First-principles data

compound, symmetry, theory, remark, DOS near E_F (about ±0.2 eV) [states/eV per atom]
Sc3RuIr2Al3, "P-62m, hexagonal", r2SCAN, doubtful, 0.736